{"compound": "AsGa2N", "space_group": "P3m1", "system": "(11-20) slab, 3.6 Å thick film", "method": "r2SCAN meta-GGA", "remark": "doubtful: it includes the strain energy of another functional's geometry", "surface formation energy [J m⁻²]": 0.14}